DFT results

* MgZn7Pd4O12 in P-4m2: DFT-r2SCAN mass density 6.31 g/cm^3, decomposition energy ΔE_d (compound minus competing phases) 36 meV atom⁻¹, E_coh per atom 3.97 eV per atom
* LiAlSi2N4 in Pc: DFT-r2SCAN mass density 3.13 g/cm^3, decomposition energy ΔE_d (compound minus competing phases) 3 meV atom⁻¹, E_coh per atom 5.60 eV per atom